Simulation summary

A15 Zr3Sn (Pm-3n)
functional: PBE
remark: doubtful: it includes the strain energy of another functional's geometry
E_form: -0.4 eV atom⁻¹

HfNi2Si2 (I4/mmm)
functional: PBEsol
E_form: -0.8 eV atom⁻¹